Calculated properties

Task: estimate the DFT-PBEsol result for the (100) facet of Ga2 Y1 Zn2 (space group P4/nmm) (d_slab = 8.1 Å).
Answer: work function 4.21 eV

Q: What does DFT-r2SCAN give for the (11-20) facet of Co1 Fe1 Mn1 Ni1 (space group P3m1) (d_slab = 3.7 Å)?
A: The work function is 3.76 eV.

Q: What does DFT-r2SCAN give for the (11-20) facet of Co5 Rh2 (space group R-3m) (d_slab = 5.1 Å)?
A: The work function is 4.34 eV.

Task: estimate the DFT-r2SCAN result for the (11-20) facet of Hf2 N3 Nb1 Zr1 (space group R3m) (d_slab = 6.3 Å).
Answer: work function 3.43 eV

Task: estimate the DFT-HSE06 result for the (110) facet of Ag2 Au7 In2 (space group C2/m) (d_slab = 18.6 Å).
Answer: work function 4.37 eV

Task: estimate the v2-sregTM result for the (010) facet of Al1 B1 In1 Sb3 (space group Imm2) (d_slab = 6.2 Å) (remark: doubtful).
Answer: work function 4.76 eV

Task: estimate the DFT-PBEsol result for the (010) facet of As1 Ru1 Se1 (space group P2₁/c) (d_slab = 9.1 Å).
Answer: work function 4.70 eV

Q: What does DFT-PBEsol give for the (001) facet of Ge2 Pt3 Si2 (space group C2/m) (d_slab = 10.0 Å)?
A: The work function is 4.56 eV.

Task: estimate the DFT (LDA) result for a thin film exposing the (100) face of Ge1 Ni5 (thickness ~11 Å, Pt replacing the outermost Ni atoms) (remark: doubtful).
Answer: work function 5.42 eV

Q: What does DFT-r2SCAN give for the (101) surface of Ca2Rh (space group I4/mcm) (11.5 Å film)?
A: The work function is 2.92 eV.

Q: What does DFT-PBEsol give for the (110) facet of C1 Hf1 Si1 Zr1 (space group P4/mmm) (d_slab = 7.5 Å)?
A: The work function is 4.69 eV.

Task: estimate the DFT (LDA) result for the (0001) facet of Co1 Mn3 (space group P6₃/mmc) (d_slab = 5.8 Å) (remark: doubtful).
Answer: work function 5.03 eV

Task: estimate the DFT-r2SCAN result for the (100) facet of Au3 Bi1 In1 Sb1 (space group P2₁/m) (d_slab = 14.8 Å).
Answer: work function 4.20 eV

Q: What does mBEEF give for the (11-20) facet of S1 Sb1 Sc2 (space group R3m) (d_slab = 7.4 Å)?
A: The work function is 3.99 eV.

Q: What does HISS give for the (100) facet of Ga1 Ni4 Ta1 (space group C2/m) (d_slab = 8.5 Å)?
A: The work function is 4.74 eV.

Q: What does DFT-r2SCAN give for the (110) facet of Cu1 Ga5 Ti4 (space group P4/m) (d_slab = 13.1 Å)?
A: The work function is 3.60 eV.

Q: What does r2SCAN+D3(BJ)+SOC give for the (11-20) facet of La1 Sc1 Se2 (space group R-3m) (d_slab = 7.9 Å)?
A: The work function is 2.66 eV.

Q: What does DFT-PBEsol give for the (100) surface of Hf2Nb3TiC6 (space group C2/m) (9.5 Å film)?
A: The work function is 3.70 eV.

Q: What does DFT-HSE06 give for the (11-20) facet of Sc3 Zr1 (space group P-6m2) (d_slab = 8.1 Å)?
A: The work function is 3.24 eV.

Q: What does DFT-HSE06 give for the (11-20) facet of Ca2 In6 Mg1 (space group P-3m1) (d_slab = 9.6 Å)?
A: The work function is 3.91 eV.

Task: estimate the DFT (LDA) result for the (110) facet of Rh1 Ru1 Sn1 Y1 (space group F-43m) (d_slab = 4.6 Å).
Answer: work function 3.53 eV

Task: estimate the DFT-HSE06 result for the (001) facet of Ti3 W1 (space group Cmcm) (d_slab = 8.8 Å).
Answer: work function 4.31 eV

Task: estimate the DFT (LDA) result for a bismuth-on-arsenic substitution (Bi_As) in a sheet of As1 Ni5 Te2 (1 in every 4 substituted).
Answer: work function 4.23 eV

Q: What does DFT-r2SCAN give for a (001) film of IrRh2 (about 11 Å thick, with Cu for the outermost Ir)?
A: The work function is 4.92 eV.